First-principles data

Y2IrSn2 (C2/m) by r2SCAN meta-GGA => 44 component of the elastic stiffness tensor in Voigt notation 49.7 GPa, 55 component of the elastic stiffness tensor in Voigt notation 48.3 GPa, 66 component of the elastic stiffness tensor in Voigt notation 43.9 GPa, 15 component of the elastic stiffness tensor in Voigt notation -1.0 GPa, 25 component of the elastic stiffness tensor in Voigt notation 10.0 GPa, 35 component of the elastic stiffness tensor in Voigt notation 5.9 GPa
Ag3ZrBr8 (R-3m) by r2SCAN+rVV10 => electric field gradient (EFG) Vzz at silver nuclei 1.76 ×10²¹ V/m², asymmetry parameter of the electric field gradient at Ag 0.66, electric field gradient (EFG) Vzz at zirconium nuclei -1.63 ×10²¹ V/m², asymmetry parameter of the electric field gradient at Zr 0.00, Zr quadrupolar coupling magnitude 6.93 MHz, highest nuclear quadrupole resonance frequency of zirconium 2.08 MHz
YHfRu2 (P4/mmm) by r2SCAN meta-GGA => small-sphere absorption in water over the 400–700 nm range 14 μm²/μm³, small-sphere absorption in water over the 700–1350 nm range 7.2 μm²/μm³
LaIrPt (P-6m2) by r2SCAN meta-GGA => mean imaginary dielectric constant ε₂ due to interband transitions at wavelengths of 800 to 2500 nm 21